Calculated properties

With r2SCAN meta-GGA, we obtain for Sc3Au5 in P-62m an average Bader charge of Sc of 1.70 e and an average Bader charge of Au of -1.02 e.
With r2SCAN+rVV10, we obtain for YZrSb2 (yttrium zirconium antimonide) in R-3m an average Bader charge of Y of 1.68 e, an average Bader charge of Zr of 1.54 e and an average Bader charge of Sb of -1.61 e.
Calculations on TlMo3Se3 in P63/m with r2SCAN meta-GGA yield an average Bader charge of Tl of 0.63 e, an average Bader charge of Mo of 0.65 e and an average Bader charge of Se of -0.86 e.
Calculations on Gd5Co2O12 in P1 with r2SCAN+U yield an average Bader charge of Gd of 2.16 e, an average Bader charge of Co of 1.72 e and an average Bader charge of O of -1.19 e.
With r2SCAN meta-GGA, we obtain for Li4Sm3Ge4 in Immm an average Bader charge of Li of 0.83 e, an average Bader charge of Sm of 1.44 e and an average Bader charge of Ge of -1.91 e.
With r2SCAN meta-GGA, we obtain for CrS2 (chromium sulfide) in Fd-3m an average Bader charge of Cr of 1.39 e and an average Bader charge of S of -0.69 e.
Calculations on V2GaN in P63/mmc with r2SCAN meta-GGA yield an average Bader charge of V of 1.18 e, an average Bader charge of Ga of -0.64 e and an average Bader charge of N of -1.71 e.
Calculations on BaSr4Ir in C2/m with r2SCAN meta-GGA yield an average Bader charge of Ba of 0.17 e, an average Bader charge of Sr of 0.61 e and an average Bader charge of Ir of -2.48 e.
With r2SCAN+rVV10, we obtain for C4H7ClN2Na2O4S in Imma an average Bader charge of Na of 0.89 e, an average Bader charge of C of 0.83 e, an average Bader charge of O of -1.29 e, an average Bader charge of N of -1.33 e, an average Bader charge of H of 0.50 e and an average Bader charge of S of -0.01 e.
Calculations on C10H10Cl2Cr2N2O6 in P21/c with r2SCAN+rVV10 yield an average Bader charge of N of -1.35 e, an average Bader charge of H of 0.23 e, an average Bader charge of Cr of 2.09 e, an average Bader charge of C of 0.22 e, an average Bader charge of O of -0.81 e and an average Bader charge of Cl of -0.54 e.
With r2SCAN meta-GGA, we obtain for intermetallic YSc4Zn5 in P4/mmm an average Bader charge of Y of 1.45 e, an average Bader charge of Sc of 1.45 e and an average Bader charge of Zn of -1.45 e.
With r2SCAN+rVV10, we obtain for C30H24F6N8O8S2Zn in P-1 an average Bader charge of F of -0.68 e.
Calculations on intermetallic TiV2Ni in P4mm with r2SCAN meta-GGA yield an average Bader charge of Ti of 1.03 e, an average Bader charge of V of 0.10 e and an average Bader charge of Ni of -1.23 e.
Calculations on intermetallic Ca5Al2Sn in I4/mcm with r2SCAN meta-GGA yield an average Bader charge of Ca of 1.29 e, an average Bader charge of Al of -1.89 e and an average Bader charge of Sn of -2.69 e.
Calculations on Ca3Pd9B2Bi in P-3m1 with r2SCAN meta-GGA yield an average Bader charge of Ca of 1.42 e, an average Bader charge of Pd of -0.48 e, an average Bader charge of B of 0.17 e and an average Bader charge of Bi of -0.28 e.
With r2SCAN meta-GGA, we obtain for K3Li2RhF9 (potassium lithium rhodium fluoride) in P-3m1 an average Bader charge of K of 0.90 e, an average Bader charge of Li of 0.91 e, an average Bader charge of Rh of 1.98 e and an average Bader charge of F of -0.72 e.